According to r²SCAN, a (112) slab of AuLa (Cmcm) has a surface energy of 0.92 J/m2.

At the r²SCAN level, a (111) slab of GaZrAu2 (Fm-3m) (alternative termination) shows a surface energy of 1.04 J/m2.

At the r²SCAN level, the (001) surface of YRu2Si2 (I4/mmm) shows a surface energy of 1.63 J/m2.

According to r2SCAN+rVV10, a (11-20) slab of ordered Hg0.5Zn0.5Se0.5S0.5 (P3m1) has a surface energy of 0.39 J/m2.

According to r2SCAN+rVV10, a (11-20) slab of WC-type TaAs has a surface energy of 2.41 J/m2.

At the r2SCAN+rVV10 level, a (0001) slab of ThCs2B6O12 (R-3) shows a surface energy of 0.23 J/m2.

At the r²SCAN level, a (001) slab of AlRu2La2 (P4/mbm) shows a surface energy of 0.78 J/m2.

At the r2SCAN+rVV10 level, a (10-10) slab of Cd2I3 (P-3m1) shows a surface energy of 0.24 J/m2.